Within ωB97M-V//r²SCAN+rVV10, the reaction [C6H5FN]* + HfCl4 → Cl* + [C6H5FN]HfCl3 at a full inhibitor layer of FC6H4NH2 (bound by FC6H4NH2 + OH* → C6H5NF* + H2O; 3.3 per nm²), less one molecule per cell, on a-HfO₂ (6.7 OH/nm²) (1.19 nm² of surface per supercell) (remark: not checked against measurements; from a constrained structure, not a true saddle; one patch of a glass that a learned potential made) is found to have a transition-state energy relative to the separated reactants of -1.31 eV and a barrier height measured from the adsorbed state of 1.72 eV.
The reaction [C7H5O2]* + HfCl4 → Cl* + [C7H5O2]HfCl3* at a full inhibitor layer of benzoic acid (bound by PhCOOH → C7H5O2* + ½ H2; 2.0 per nm²) on bare W(110) slab (1.48 nm² of surface per supercell) was studied in r²SCAN+rVV10 (remark: not checked against measurements; a higher saddle may lie on the way; from a constrained structure, not a true saddle; the constraint may raise the top), where its transition-state energy relative to the separated reactants equals -0.28 eV and its barrier height measured from the adsorbed state equals 0.55 eV.
Within rev-vdW-DF2//r²SCAN+rVV10, the reaction Hf(NMe2)4 → C8H23HfN4* + H* (by C-H scission; Hf(NMe2)4 = tetrakis(dimethylamido)hafnium) at a full inhibitor layer of butanethiol (bound by BuSH → C4H9S* + H*; 2.5 per nm²), less one molecule per cell, on clean TiC(100) (1.21 nm² of surface per supercell) (remark: not checked against measurements) is found to have a transition-state energy relative to the separated reactants of 0.28 eV, a shift of the transition-state energy by the inhibitor, inhibited less uninhibited surface, each at its best site of 1.50 eV and a ΔE, separated reactants → adsorbed products of 0.22 eV.
The reaction O-H* + Hf(NEtMe)4 → O-Hf(NEtMe)3* + HNEtMe (Hf(NEtMe)4 = tetrakis(ethylmethylamido)hafnium) on OH-terminated wurtzite ZnO(0001) with a bridging hydroxyl density of 5.6 nm⁻² (1.08 nm² of surface per supercell) was studied in HSE06-D3(BJ)//r²SCAN+rVV10 (remark: r2SCAN+rVV10 missed its lab check on barriers; crowded by its periodic images; other bonds change too; the polar slab has an unscreened field), where its transition-state energy relative to the separated reactants equals -2.72 eV.
The reaction [C6H6N]* + Mo(MeCp)(CO)2(NO) → [C6H6N]Mo(MeCp)(CO)(NO)* + CO (Mo(MeCp)(CO)2(NO) = dicarbonyl(methylcyclopentadienyl)(nitrosyl)molybdenum) at a full inhibitor layer of aniline (bound by aniline → C6H6N* + ½ H2; 4.5 per nm²) on bare TiN(100) (1.78 nm² cell) was studied in r²SCAN+rVV10 (remark: not checked against measurements; from a constrained structure, not a true saddle), where its transition-state energy relative to the separated reactants equals 3.67 eV.
Within r²SCAN+rVV10, the reaction O-[C3H9Si]* + Si(NCO)4 → O-Si(NCO)3* + [C3H9Si]NCO at a full inhibitor layer of (dimethylamino)trimethylsilane (bound by SiMe3(NMe2) + H* → SiC3H9* + C2H7N; 2.8 per nm²) on a-SiO₂ (4.1 OH/nm²) (1.45 nm² of surface per supercell) (remark: not checked against measurements; an unconfirmed saddle; one patch of a glass that a learned potential made; the slab has a lower form) is found to have a transition-state energy relative to the separated reactants of 1.76 eV and a barrier height measured from the adsorbed state of 2.55 eV.
Within r²SCAN+rVV10, the reaction MoO2Cl2 → MoOCl2* + O* at a full inhibitor layer of butanethiol (bound by BuSH → C4H9S* + ½ H2; 5.9 per nm²), less one molecule per cell, on bare Mo(110) slab (1.54 nm² of surface per supercell) (remark: not checked against measurements; from a constrained structure, not a true saddle; the top may be a constrained point on the way into the layer) is found to have a transition-state energy relative to the separated reactants of -0.80 eV and a shift of the transition-state energy by the inhibitor, inhibited less uninhibited surface, each at its best site of 4.36 eV.
Within rev-vdW-DF2//r²SCAN+rVV10, the reaction [C4H11O3Si]H* + HfCp(NMe2)3 → [C4H11O3Si]Hf(C5H5)(NMe2)2* + HNMe2 (HfCp(NMe2)3 = (cyclopentadienyl)tris(dimethylamido)hafnium) at a full inhibitor layer of butyltrihydroxysilane (bound by Si(nBu)(OH)3 → SiC4H11O3* + ½ H2; 5.1 per nm²) on bare Ru(0001) slab (1.57 nm² of surface per supercell) (remark: not checked against measurements; from a constrained structure, not a true saddle) is found to have a transition-state energy relative to the separated reactants of 3.72 eV and a barrier height measured from the adsorbed state of 4.36 eV.
The reaction Ru(chd)(CO)3 → Ru(chd)(CO)2* + CO* (Ru(chd)(CO)3 = tricarbonyl(1,3-cyclohexadiene)ruthenium) at a full inhibitor layer of butanethiol (bound by BuSH → C4H9S* + ½ H2; 6.1 per nm²) on bare Cu(111) slab (1.48 nm² of surface per supercell) was studied in rev-vdW-DF2//r²SCAN+rVV10 (remark: not checked against measurements; a surface atom is drawn up, over an unknown barrier; from a constrained structure, not a true saddle), where its transition-state energy relative to the separated reactants equals 4.29 eV, its barrier height measured from the adsorbed state equals 4.63 eV and its shift of the transition-state energy by the inhibitor, inhibited less uninhibited surface, each at its best site equals 4.72 eV.
Within HSE06-D3(BJ)//r²SCAN+rVV10, the reaction MoO2Cl2 → MoO2Cl* + Cl* at a full inhibitor layer of acetylacetone (enol) (bound by Hacac + OH* → C5H7O2* + H2O; 2.8 per nm²), less one molecule per cell, on Co native oxide surface model: wurtzite CoO(0001), 5.7 OH/nm², all bridging (1.40 nm² of surface per supercell) (remark: not checked against measurements; from a constrained structure, not a true saddle) is found to have a transition-state energy relative to the separated reactants of -2.85 eV and a shift of the transition-state energy by the inhibitor, inhibited less uninhibited surface, each at its best site of -0.28 eV.
The reaction [C8H17O3P]H* + Hf(NMe2)4 → [C8H17O3P]Hf(NMe2)3* + HNMe2 (Hf(NMe2)4 = tetrakis(dimethylamido)hafnium) at a full inhibitor layer of octylphosphonic acid (bound by OctPO3H2 + NH2* → PC8H18O3* + NH3; 4.3 per nm²) on amorphous Si3N4 with 4.3 NH2 and 4.3 NH per nm² (1.16 nm² cell) was studied in optB88-vdW//r²SCAN+rVV10 (remark: not checked against measurements; from a constrained structure, not a true saddle; its edge-sharing tetrahedra may be unusually reactive; one patch of a glass that a learned potential made; the slab has a lower form), where its transition-state energy relative to the separated reactants equals 3.65 eV and its barrier height measured from the adsorbed state equals 4.51 eV.
Within HSE06-D3(BJ)//r²SCAN+rVV10, the reaction [C4H9S]* + Ru(EtCp)2 → EtCp* + [C4H9S]Ru(EtCp) (Ru(EtCp)2 = bis(ethylcyclopentadienyl)ruthenium) at a full inhibitor layer of butanethiol (bound by BuSH + OH* → C4H9S* + H2O; 5.8 per nm²), less one molecule per cell, on (0001) facet of hexagonal La₂O₃ bearing 10.0 hydroxyl (OH) groups per square nanometer (1.20 nm² of surface per supercell) (remark: not checked against measurements; from a constrained structure, not a true saddle; other bonds change too; the slab has a lower form; the surface has many forms, and lower ones may exist) is found to have a transition-state energy relative to the separated reactants of 5.60 eV and a barrier height measured from the adsorbed state of 6.40 eV.